Computed values

compound; space group; functional; mean density of states in a window of roughly ±0.2 eV centred on EF [states/eV per atom]; Fermi-surface average of vF [10⁵ m/s]; spin polarisation in the vicinity of the Fermi level [%]; largest local magnetic moment (spin contribution) [μB]
MnNi2Al; P4/mmm; LDA; 0.642; 2.846; -41.77; 3.102